Computed values

Calculations on Li3Cr2TiSe6 in C2/m with r2SCAN meta-GGA yield a chromium 3d occupation number per atom of 4.7, a centre of gravity of the occupied Cr 3d states with respect to the top of the valence band of -2.85 eV, a titanium 3d occupation number per atom of 2.6, a centre of gravity of the occupied Ti 3d states with respect to the top of the valence band of -2.41 eV, a selenium 4p occupation number per atom of 4.9 and a centre of gravity of the occupied Se 4p states with respect to the top of the valence band of -3.42 eV.

With r2SCAN meta-GGA, we obtain for Zr2MnNi2 in Immm a zirconium 4d occupation number per atom of 3.2, an occupied Zr 4d band centre relative to E_F of -2.13 eV, a manganese 3d occupation number per atom of 5.6, an occupied Mn 3d band centre relative to E_F of -2.77 eV, a nickel 3d occupation number per atom of 8.8 and an occupied Ni 3d band centre relative to E_F of -2.50 eV.

With r2SCAN+rVV10, we obtain for FrPbI2Br in P4/mmm a lead 6s occupation number per atom of 1.9, a centre of gravity of the occupied Pb 6s states with respect to the top of the valence band of -7.44 eV, a lead 6p occupation number per atom of 1.6, an iodine 5p occupation number per atom of 5.4, a centre of gravity of the occupied I 5p states with respect to the top of the valence band of -2.05 eV and a bromine 4p occupation number per atom of 5.5.

Calculations on double perovskite NaHoNiWO6 with r2SCAN+U yield a holmium 5d occupation number per atom of 1.2, a centre of gravity of the occupied Ho 5d states with respect to the top of the valence band of -3.07 eV, a nickel 3d occupation number per atom of 8.2, a centre of gravity of the occupied Ni 3d states with respect to the top of the valence band of -2.41 eV, a tungsten 5d occupation number per atom of 3.0 and a centre of gravity of the occupied W 5d states with respect to the top of the valence band of -4.50 eV.

Calculations on Y2AgSn in Amm2 with r2SCAN meta-GGA yield a tin 5p occupation number per atom of 3.4 and an occupied Sn 5p band centre relative to E_F of -2.11 eV.

With r2SCAN meta-GGA, we obtain for Y3SnS2 in Immm an yttrium 4d occupation number per atom of 2.0, a tin 5s occupation number per atom of 1.3, an occupied Sn 5s band centre relative to E_F of -7.73 eV, a tin 5p occupation number per atom of 3.2, an occupied Sn 5p band centre relative to E_F of -2.01 eV and a sulfur 3p occupation number per atom of 4.7.

Calculations on CaSnV2O8 in C2/m with r2SCAN meta-GGA yield a tin 5s occupation number per atom of 0.6, a centre of gravity of the occupied Sn 5s states with respect to the top of the valence band of -6.38 eV, a tin 5p occupation number per atom of 0.8, a centre of gravity of the occupied Sn 5p states with respect to the top of the valence band of -4.08 eV, a vanadium 3d occupation number per atom of 2.9 and a centre of gravity of the occupied V 3d states with respect to the top of the valence band of -2.93 eV.

Calculations on La10In3As3 in P-62m with r2SCAN meta-GGA yield an indium 5p occupation number per atom of 2.2, an occupied In 5p band centre relative to E_F of -0.99 eV, an arsenic 4s occupation number per atom of 1.5, an occupied As 4s band centre relative to E_F of -10.49 eV, an arsenic 4p occupation number per atom of 3.7 and an occupied As 4p band centre relative to E_F of -2.64 eV.

With r2SCAN meta-GGA, we obtain for Zr5GeSb3 in P63/mcm a zirconium 4d occupation number per atom of 3.3, an occupied Zr 4d band centre relative to E_F of -2.45 eV, a germanium 4s occupation number per atom of 1.3, an occupied Ge 4s band centre relative to E_F of -9.39 eV, a germanium 4p occupation number per atom of 2.9 and an occupied Ge 4p band centre relative to E_F of -3.39 eV.

Calculations on Ba4MnGa2S6F4 in Cmce with r2SCAN meta-GGA yield a barium 5p occupation number per atom of 6.0, a centre of gravity of the occupied Ba 5p states with respect to the top of the valence band of -11.93 eV, a manganese 3d occupation number per atom of 5.3, a centre of gravity of the occupied Mn 3d states with respect to the top of the valence band of -2.50 eV, a gallium 4s occupation number per atom of 0.9 and a centre of gravity of the occupied Ga 4s states with respect to the top of the valence band of -8.00 eV.

Calculations on C16H22N4NiO10S2 in P-1 with r2SCAN+rVV10 yield a nitrogen 2p occupation number per atom of 3.7, a centre of gravity of the occupied N 2p states with respect to the top of the valence band of -5.47 eV, a hydrogen 1s occupation number per atom of 0.5, a centre of gravity of the occupied H 1s states with respect to the top of the valence band of -7.09 eV, a nickel 3d occupation number per atom of 8.3 and a centre of gravity of the occupied Ni 3d states with respect to the top of the valence band of -1.30 eV.

Calculations on CsBC3ClF9 in P213 with r2SCAN meta-GGA yield a chlorine 3p occupation number per atom of 5.3, a centre of gravity of the occupied Cl 3p states with respect to the top of the valence band of -1.00 eV, a fluorine 2p occupation number per atom of 5.4 and a centre of gravity of the occupied F 2p states with respect to the top of the valence band of -4.27 eV.

With r2SCAN meta-GGA, we obtain for Zr6Co2Ag in Immm a zirconium 4d occupation number per atom of 3.1, an occupied Zr 4d band centre relative to E_F of -1.75 eV, a cobalt 3d occupation number per atom of 7.9, an occupied Co 3d band centre relative to E_F of -2.09 eV, a silver 4d occupation number per atom of 9.7 and an occupied Ag 4d band centre relative to E_F of -5.47 eV.

With r2SCAN meta-GGA, we obtain for La2Ir3Ge in R-3m a lanthanum 5d occupation number per atom of 2.2, an occupied La 5d band centre relative to E_F of -3.07 eV, a lanthanum 4f occupation number per atom of 0.3, an occupied La 4f band centre relative to E_F of -2.08 eV, an iridium 5d occupation number per atom of 8.0 and an occupied Ir 5d band centre relative to E_F of -2.68 eV.

Calculations on CsEuBr3 in Pnma with r2SCAN+rVV10 yield a cesium 5p occupation number per atom of 6.0, a centre of gravity of the occupied Cs 5p states with respect to the top of the valence band of -10.03 eV, a europium 5d occupation number per atom of 1.2, a europium 4f occupation number per atom of 7.0, a centre of gravity of the occupied Eu 4f states with respect to the top of the valence band of -0.11 eV and a bromine 4p occupation number per atom of 5.5.

Calculations on ZnIn2SnSb4 in I-42m with r2SCAN+rVV10 yield a zinc 3d occupation number per atom of 10, a centre of gravity of the occupied Zn 3d states with respect to the top of the valence band of -7.29 eV, an indium 5s occupation number per atom of 1.1, a centre of gravity of the occupied In 5s states with respect to the top of the valence band of -6.16 eV, an indium 5p occupation number per atom of 1.9 and a tin 5s occupation number per atom of 1.4.